r2SCAN meta-GGA run on scandium zirconium silicide Sc3Zr2Si3 [P63/mcm] finished: formation enthalpy = -0.8 eV atom⁻¹
r2SCAN meta-GGA run on CrN24Si17 [Pm] finished: formation enthalpy = -1.2 eV atom⁻¹
r2SCAN meta-GGA run on hafnium molybdenum silicide Hf2Mo3Si4 [Pnma] finished: formation enthalpy = -0.7 eV atom⁻¹
r2SCAN meta-GGA run on BaPo [Fm-3m] finished: formation enthalpy = -1.9 eV atom⁻¹
r2SCAN meta-GGA run on scandium selenide Sc6Se5 [C2/m] finished: formation enthalpy = -1.6 eV atom⁻¹
r2SCAN meta-GGA run on plutonium aluminum silicide Pu2Al3Si4 [Cmce] finished: formation enthalpy = -0.4 eV atom⁻¹
r2SCAN meta-GGA run on iridium germanide Ir4Ge5 [P-4c2] finished: formation enthalpy = -0.4 eV atom⁻¹
r²SCAN+D4 run on Bi2ClIS2 [Pmm2] finished: formation enthalpy = -0.6 eV atom⁻¹
r²SCANh run on Ag8FeS8Sb7 [Cm] finished: formation enthalpy = -0.1 eV atom⁻¹
r2SCAN meta-GGA run on Y(SeH)2Br [P21/m] finished: formation enthalpy = -1.1 eV atom⁻¹
r2SCAN meta-GGA run on barium nickel antimonide BaNi2Sb2 [C2/m] finished: formation enthalpy = -0.6 eV atom⁻¹
r2SCAN meta-GGA run on Al2MoO6 [P42/mnm] finished: formation enthalpy = -2.7 eV atom⁻¹
r2SCAN meta-GGA run on N2SiZr3 [P63/mmc] finished: formation enthalpy = -1.5 eV atom⁻¹
HSE06 hybrid DFT run on magnesium gallium aluminum selenide MgGaAlSe4 [I-4] finished: formation enthalpy = -1.0 eV atom⁻¹
r²SCANh run on Al3Cu4O32S8Sc [C2/m] finished: formation enthalpy = -1.8 eV atom⁻¹
r2SCAN meta-GGA run on C2N2S2Sr [C2/c] finished: formation enthalpy = -0.6 eV atom⁻¹